First-principles data

## NV⁻ center in 3C-SiC with Ge at the cap site and Sn at both the side and back sites under (0, +2, +2)% strain
Our DFT code (PBE, 216 sites) results
ZFS parameter D: 977.3 MHz
E (ZFS): 5.99 MHz
contact hyperfine parameter a for ¹³C on site C1: 114 MHz
¹³C anisotropic hyperfine parameter b (C1 site): 19.4 MHz

## singly positively charged ClV defect in cubic SiC with C on a back site at a strain of (−2%, −1.6%, 0%)
VASP (HSE06) results
ZFS parameter D: 2755 MHz
E (ZFS): 577 MHz
contact hyperfine parameter a for ¹³C on site C1: 61.2 MHz
¹³C anisotropic hyperfine parameter b (C1 site): 30.6 MHz

## negatively charged NV center in diamond
VASP (PBE) results
ZFS parameter D: 2973 MHz
¹³C anisotropic hyperfine parameter b (C1 site): 26.5 MHz